First-principles data

Task: estimate the DFT (r2SCAN) result for rhombohedral Ru3FeScSi3 (R-3m).
Answer: volume 12.7 Å³/atom

Q: What does DFT (r2SCAN) give for rhombohedral CdKP7 (R3)?
A: The volume is 27.2 Å³/atom.